| crystal | space group | case | functional | remark | isotropic part of the zinc-67 hyperfine coupling [MHz] | axial component (A∥ − A_iso)/2 of the ⁶⁷Zn hyperfine tensor [MHz] |
|---|---|---|---|---|---|---|
| wurtzite ZnO | P63mc | Ag on Zn's site next to a vacancy of O, charge 0, spin 1/2, about Cs symmetry, nucleus: Zn with 3 O at 1.93 to 1.94 Å, 2.79 Å from the atom with the most spin | r²SCAN on HSE06 geometries | this charge is never the stable one; the isotropic part lacks core polarization | 41.7 | 5.71 |